Computed values

Calculations on the reaction Mo(acac)2* + H* → Mo(acac)* + Hacac* on Mo(110) (Hacac: acetylacetone (enol), acac: acetylacetonate) with harmonic transition-state theory on optB88-vdW//rev-vdW-DF2 (remark: the same calculation in rev-vdW-DF2 missed its lab check on barriers; a lower path, on which other bonds change too, may exist; only an estimate, as no saddle converged) yield a common logarithm of the rate constant of the forward reaction in s⁻¹ per site, at 200 °C and unit coverages of -19.7, a common logarithm of the rate constant of the forward reaction in s⁻¹ per site, at 300 °C and unit coverages of -13.9, a common logarithm of the rate constant of the forward reaction in s⁻¹ per site, at 400 °C and unit coverages of -9.8 and a lg(k_rev/s⁻¹) at 300 °C, site-normalised, unit coverages of 0.5.

Calculations on CH2CHCHCH2(a) → CH2CHCHCH(a) + H(a) on the Ru(10-15) facet with harmonic transition-state theory on optB88-vdW//rev-vdW-DF2 (remark: the same calculation in rev-vdW-DF2 missed its lab check on barriers) yield a log10(k1/s⁻¹), forward step, T = 200 °C of 3.5, a log10(k1/s⁻¹), forward step, T = 300 °C of 5.1, a log10(k1/s⁻¹), forward step, T = 400 °C of 6.3, a lg(k_rev/s⁻¹) at 300 °C, site-normalised, unit coverages of 7.6 and a log10 γ at 300 °C, γ = reaction probability per gas-surface collision of 0.0.